DFT results

| compound | symmetry | system | method | remark | result |
|---|---|---|---|---|---|
| C₇H₂Ag₂O₆ | C2/c | conduction electrons | r²SCAN + SOC | The electrons are so heavy that they may hop rather than move in bands, which the calculation assumes | thermopower at 600 K for a doping level of 1e+18 cm⁻³ -810 μV/K; thermopower at 600 K for a doping level of 1e+19 cm⁻³ -612 μV/K; thermopower at 600 K for a doping level of 1e+20 cm⁻³ -413 μV/K; thermopower at 600 K for a doping level of 1e+21 cm⁻³ -211 μV/K |
| Al3AsTe3 | Cm | - | r²SCAN and r²SCAN+rVV10 | signs depend on the cell's orientation | r42 3.27 pm/V; r23 2.83 pm/V; r31 2.08 pm/V; r53 1.72 pm/V; r21 1.64 pm/V; r62 1.39 pm/V |
| tristrontium dinitride | R-3 | - | r²SCAN | - | 1D u_rms(Sr) at 0 K 0.042 angstrom; 1D u_rms(N) at 0 K 0.068 angstrom |
| Ca₂NAt | R-3m | at a temperature of 300 K | r²SCAN | - | cubic force at classical thermal amplitudes (% of harmonic) 15; 100 × τ_4ph⁻¹/τ_total⁻¹ for heat-carrying modes 12; coherence contribution to lattice thermal conductivity in percent 4 |